First-principles data

Crystal	Symmetry	Case	Theory	Elastic stiffness constant C44 [GPa]	VRH Poisson's ratio	Longitudinal sound velocity vl (polycrystalline) [km/s]	Speed of sound (shear waves, polycrystal) [km/s]	Elastic Debye temperature θD [K]
chalcopyrite lithium gallium telluride	I-42d, no. 122	at a pressure of 0.5 GPa	PET-OMAD-S (machine-learned potential)	17.80	0.320	3.154	1.624	176.6
thallium antimony telluride	R-3m, no. 166	-	PBEsol	34.67	0.249	2.978	1.722	178.6